{"formula": "fcc Rh(100) contact on monoclinic YTaO4(001)", "xc": "r²SCAN+rVV10 with HSE06 band edges", "remark": "this method failed a lab check: a barrier's change between two metals on one substrate", "barrier height ΦBn [eV]": 1.68, "barrier height ΦBp [eV]": 3.95}
{"formula": "tetragonal PbTiO3(100)/cubic CdSe(110)", "xc": "r²SCAN+rVV10", "work of separation [J m-2]": 0.682, "minimum interfacial distance [Å]": 2.32, "interfacial dipole shift [eV]": -1.22}
{"formula": "orthorhombic Cu3Sn(001)/β-TeO3(11-20)", "xc": "r²SCAN+rVV10", "remark": "this method failed a lab check: work of separation", "work of separation [J m-2]": 2.31}
{"formula": "rhombohedral PrAlO3(11-20) on top of cubic CdS(110)", "xc": "r²SCAN+rVV10 with HSE06 band edges", "remark": "4f levels left out", "VBO (PrAlO3 relative to CdS) [eV]": -1.75, "CBO (PrAlO3 relative to CdS) [eV]": 1.58}
{"formula": "tetragonal CuAl2(101) contact on tetragonal AgInSe2(101)", "xc": "r²SCAN+rVV10 with HSE06 band edges", "remark": "this method failed a lab check: a barrier's change between two metals on one substrate", "barrier height ΦBn [eV]": -0.262, "barrier height ΦBp [eV]": 1.14}
{"formula": "rhombohedral Ni3Se2(10-11)/tetragonal AgLaOS(102)", "xc": "r²SCAN+rVV10", "minimum interfacial distance [Å]": 1.96, "interfacial dipole shift [eV]": 0.647}
{"formula": "rutile RuO2(100) contact on rhombohedral MoS2(0001)", "xc": "r²SCAN+rVV10 with HSE06 band edges", "remark": "this method failed a lab check: a barrier's change between two metals on one substrate", "barrier height ΦBn [eV]": 1.15, "barrier height ΦBp [eV]": 0.265}
{"formula": "cubic CaO(100)/α-Cr2O3(10-11)", "xc": "r²SCAN+rVV10", "work of separation [J m-2]": 1.23, "minimum interfacial distance [Å]": 1.96, "interfacial dipole shift [eV]": -3.10}
{"formula": "SrGa2As2O7", "sg": "Pnma", "xc": "HSE", "calculated band gap [eV]": 4.44}
{"formula": "tetragonal K2PdCl4(100) on top of orthorhombic YF3(101)", "xc": "r²SCAN+rVV10 with HSE06 band edges", "VBO (K2PdCl4 relative to YF3) [eV]": 4.52, "CBO (K2PdCl4 relative to YF3) [eV]": -2.74}
{"formula": "Mg3Ti on amorphous Al2O3", "xc": "r²SCAN", "remark": "a learned potential made the glass", "work function of the separated electrode [eV]": 3.41}
{"formula": "cubic Sc3InN(110) contact on monoclinic LaTaO4(100)", "xc": "r²SCAN+rVV10 with HSE06 band edges", "remark": "this method failed a lab check: a barrier's change between two metals on one substrate", "barrier height ΦBn [eV]": 0.166, "barrier height ΦBp [eV]": 4.83}
{"formula": "fcc Ag(110)/double perovskite Ca3WO6(10-1), fit 2", "xc": "r²SCAN+rVV10", "remark": "this method failed a lab check: work of separation", "work of separation [J m-2]": 0.869}
{"formula": "orthorhombic HfSi2(010)/fcc Cu(111), fit 3", "xc": "r²SCAN+rVV10", "work of separation [J m-2]": 3.22, "minimum interfacial distance [Å]": 2.25, "contact potential difference V_CPD [eV]": -0.554}
{"formula": "InSe/HfSe3 bilayer", "xc": "r²SCAN+rVV10", "interfacial binding energy (Eb) [meV Å⁻²]": 14.1, "interlayer separation [Å]": 3.51, "dipole-induced potential step at the interface [eV]": 0.0273}
{"formula": "GaN/a-B0.7Y0.3O1.5 interface", "xc": "r²SCAN", "remark": "a learned potential made the glass", "density of the dielectric [g/cm3]": 3.01, "gate dielectric optical permittivity ε_opt": 2.67}
{"formula": "hexagonal VP(10-10)/rhombohedral CaCN2(11-20)", "xc": "r²SCAN+rVV10", "remark": "this method failed a lab check: work of separation", "work of separation [J m-2]": 0.599}
{"formula": "PtSTe/Mo0.25W0.75S2 bilayer", "xc": "r²SCAN+rVV10 with HSE06 band edges", "remark": "this method failed a lab check: barrier for holes", "VBO (Mo0.25W0.75S2 relative to PtSTe) [eV]": -0.924}
{"formula": "junction between In0.4375Al0.1875Ga0.375P and GaAs on GaAs(110)", "xc": "HSE06 with spin–orbit coupling", "CBO (GaAs relative to In0.4375Al0.1875Ga0.375P) [eV]": -0.297, "VBO (In0.4375Al0.1875Ga0.375P relative to GaAs) [eV]": -0.583, "calculated Eg(In0.4375Al0.1875Ga0.375P) [eV]": 2.18, "calculated Eg(GaAs) [eV]": 1.30}
{"formula": "antiperovskite Ti3InN(100)/cubic GaSb(110)", "xc": "r²SCAN+rVV10", "minimum interfacial distance [Å]": 2.58, "interfacial dipole shift [eV]": -0.789}
{"formula": "fcc Al(110) contact on tetragonal SrMoO4(001), fit 2", "xc": "r²SCAN+rVV10 with HSE06 band edges", "remark": "this method failed a lab check: a barrier's change between two metals on one substrate", "barrier height ΦBn [eV]": 0.518, "barrier height ΦBp [eV]": 4.66}
{"formula": "cubic CrN(100)/orthorhombic SiSe2(010)", "xc": "r²SCAN+rVV10", "work of separation [J m-2]": 0.486, "minimum interfacial distance [Å]": 2.72, "interfacial dipole shift [eV]": 0.202}
{"formula": "orthorhombic NTi4 (130) surface", "sg": "Cmmm, No. 65", "xc": "r²SCAN", "surface energy [J m-2]": 2.11}
{"formula": "Pnma Sb2S3(100) on Fm-3m K2PtCl6(110)", "xc": "r²SCAN+rVV10 with HSE06 band edges", "VBO (Sb2S3 relative to K2PtCl6) [eV]": 2.20, "CBO (Sb2S3 relative to K2PtCl6) [eV]": 1.06}
{"formula": "PtS2/BiOI bilayer", "xc": "r²SCAN+rVV10", "interfacial binding energy (Eb) [meV Å⁻²]": 12.7, "interlayer separation [Å]": 3.55, "dipole-induced potential step at the interface [eV]": 0.0966}
{"formula": "CrNi8", "sg": "I4/mmm", "xc": "r²SCAN+rVV10", "calculated band gap [eV]": 0.00}
{"formula": "C2/c Bi2Se3O10(110) on P4/nmm BiOF(001)", "xc": "r²SCAN+rVV10 with HSE06 band edges", "VBO (Bi2Se3O10 relative to BiOF) [eV]": -0.276, "CBO (Bi2Se3O10 relative to BiOF) [eV]": 0.213}
{"formula": "monoclinic Y2SiO5(10-1) on top of cubic InSb(100)", "xc": "r²SCAN+rVV10 with HSE06 band edges", "VBO (Y2SiO5 relative to InSb) [eV]": -3.58, "CBO (Y2SiO5 relative to InSb) [eV]": 2.89}
{"formula": "Cc Cu2SiS3(010) on Fm-3m NaBr(110), fit 2", "xc": "r²SCAN+rVV10", "work of separation [J m-2]": 0.331, "minimum interfacial distance [Å]": 2.37, "interfacial dipole shift [eV]": 1.08}
{"formula": "a-ZrO2–Cu3Ir interface", "xc": "r²SCAN with HSE06 band edges", "remark": "a learned potential made the glass; doubtful", "barrier height ΦBp [eV]": 3.81}
{"formula": "hexagonal VP(10-10) contact on cubic ZnSe(110)", "xc": "r²SCAN+rVV10 with HSE06 band edges", "remark": "this method failed a lab check: a barrier's change between two metals on one substrate", "barrier height ΦBn [eV]": 0.933, "barrier height ΦBp [eV]": 1.41}
{"formula": "fcc Al(111)/fluorite-type PrH2(111)", "xc": "r²SCAN+rVV10", "work of separation [J m-2]": 1.47, "minimum interfacial distance [Å]": 1.90, "contact potential difference V_CPD [eV]": 1.32}